Calculated properties

CoGa$_{2}$VTe$_{6}$ (cobalt gallium vanadium telluride) [P3m1]
functional: HSE06+D3
calculated VBM–CBM gap: 0.00 eV

NdFeO3 [Pnma]
functional: r²SCAN
maximal altermagnetic spin-splitting energy: 0.07 eV
average altermagnetic spin splitting: 0.010 eV
altermagnetic (AM) stabilisation energy ΔE = min(E$_{non}$-AM) − min(E$_{AM}$): 39.7 meV per magnetic atom

Ni3SnO5 [C2]
functional: r2SCAN+U+rVV10
ΔH$_{f}$: -1.40 eV atom⁻¹

YMgCu$_{4}$ intermetallic [Cmmm], (100) face
functional: r²SCAN
surface energy per unit area: 1.32 J m⁻²

ScAg$_{2}$Ga intermetallic [Fm$\bar{3}$m]
functional: r2SCAN+rVV10
ρ: 7.93 g/cm³
E$_{coh}$ per atom: 3.69 eV atom⁻¹
density of states at the Fermi level: 0.34 per eV per atom

Lu$_{2}$SiBr$_{2}$ [P$\bar{3}$m1]
functional: r2SCAN+D4
bulk modulus K: 26 GPa

AcFe$_{2}$Ge$_{2}$ (actinium iron germanide) [I4/mmm], double counting: fixed, bands: r2scan, kelvin: 600
functional: r2SCAN+DMFT at 600 K with a fixed double counting, paramagnetic
DMFT bandgap E$_{g}$ in the PM phase: 0.0 eV
maximum persistent local magnetic moment along one axis in the paramagnetic state (DMFT): 0.96 Bohr magnetons
highest DMFT-calculated instantaneous local moment along the quantization axis: 2.04 Bohr magnetons

Na$_{19}$Sm$_{13}$Bi$_{8}$O$_{40}$ (sodium samarium bismuth oxide) [P1]
functional: r2SCAN+rVV10
ρ: 6.55 g/cm³
energy above the convex hull of competing phases: 42 meV/atom

NiMo2N3 [P63/mmc]
functional: r²SCAN
average volume per atom: 9.7 Å^3/atom

MgFeAg$_{2}$ intermetallic [P4/nmm]
functional: r²SCAN
remark: the magnetic order is undecided
largest site-resolved magnetic moment: 3.06 Bohr magnetons
saturation magnetisation μ_0M_s: 0.51 T
modulus of the electron spin polarization P(E$_{F}$): 30 %
magnetic energy difference ΔE = E$_{other}$ − E$_{FM}$ (lowest-energy other order): 1 meV per magnetic atom

Ru2AgP3 [Cmc21], no spin
functional: r2SCAN+rVV10
ρ: 7.58 g/cm³
E$_{coh}$ per atom: 5.04 eV atom⁻¹
density of states at the Fermi level: 0.203 per eV per atom

Bi$_{2}$FeTe$_{5}$ (bismuth iron telluride) [C2/m]
functional: r2SCAN+rVV10
ρ: 7.37 g/cm³
energy above the convex hull of competing phases: 90 meV/atom
E$_{coh}$ per atom: 2.93 eV atom⁻¹
density of states at the Fermi level: 0.25 per eV per atom